First-principles data

| Crystal | Space group | Method | Remark | Heat of formation [eV/atom] |
|---|---|---|---|---|
| W2Mo2SeTe7 | P3m1 | PW91 | doubtful: it includes the strain energy of another functional's geometry | -0.23 |
| hafnium pentatelluride (HfTe5) | Cmcm | PBE+D3(BJ) | - | -0.41 |
| Ge3HfO8 | C2/m | LDA | doubtful: it includes the strain energy of another functional's geometry | -2.42 |
| In4SbAs2P | P-42m | PBE+D3(BJ) | doubtful: it includes the strain energy of another functional's geometry | -0.13 |
| InGa5PAs5 | Cm | PBE+D3(BJ) | doubtful: it includes the strain energy of another functional's geometry | -0.27 |
| magnesium tin zinc telluride (MgSn2Zn5Te8) | P3m1 | PET-MAD-S 1.6 (machine-learned potential) | - | -0.48 |
| Ti2STe3 | P3m1 | MACE-MPA-0 (machine-learned potential) | doubtful: it includes the strain energy of another functional's geometry | -0.78 |
| strontium yttrium silicide (SrY2Si2) | P4mm | RPBE | doubtful: it includes the strain energy of another functional's geometry | -0.29 |
| TiTaAl2 intermetallic | I4/mmm | PET-OMat-S (machine-learned potential) | - | -0.33 |
| KBa2Ta3O9 | P-3m1 | WC | - | -3.05 |
| BaBeTe2 | R-3m | revPBE | - | -0.63 |
| chromium molybdenum carbide (CrMoC2) | R-3m | PBE | doubtful: it includes the strain energy of another functional's geometry | 0.08 |
| lead ruthenium niobium oxide (Pb2RuNbO6) | P4/mmm | PBEsol | doubtful: it includes the strain energy of another functional's geometry | -1.60 |
| niobium tungsten selenide (NbWSe4) | P-6m2 | rVV10 | - | -0.62 |
| Sr6CN2Te | P4/mmm | SevenNet-0 (machine-learned potential) | - | -0.37 |
| Cd3S2Se | P3m1 | r²SCAN | - | -0.78 |